DFT results

With r²SCAN-L, we obtain for neutral Va_Hf (site 1 of 7) in Hf7TaC6N2 in No. 8 (48-atom cell) a DOS within ~0.4 eV of EF of 0.178 states/eV per atom. Calculations on Pt7Ag5 in No. 10 with TM (remark: doubtful: it includes the strain energy of another functional's geometry) yield a formation energy per atom of 0.03 eV atom⁻¹. Calculations on a (10-10) slab of RhZn2Al6 in No. 189 (6.1 Å film) with DFT-LDA (remark: doubtful: it includes the strain energy of another functional's geometry) yield a surface energy γ of 1.30 J/m². Calculations on neutral Va_Pd in KNaPdS2 in No. 36 (50-atom cell, from the pure elements) with r2SCAN meta-GGA yield an energy of formation of 3.11 eV. Calculations on neutral Va_O in PbPdO2 in No. 74 (32-atom cell) with r2SCAN meta-GGA yield a mean outward displacement of first-shell atoms from the defect site of -0.236 angstrom and a greatest distance moved by any host atom of 0.252 angstrom. Calculations on Ag3SiTe4 in No. 121 with TM (remark: doubtful: it includes the strain energy of another functional's geometry) yield a formation energy per atom of 0.06 eV atom⁻¹. Calculations on TiTa4Mo in No. 2 with PET-OMat-S (machine-learned potential) yield a V/N of 17.6 Å3/atom. With mBEEF, we obtain for a two-dimensional crystal of ZrSn2SSe5 in No. 8 (2 layers) (remark: doubtful) an electron affinity (EA) of 5.69 eV.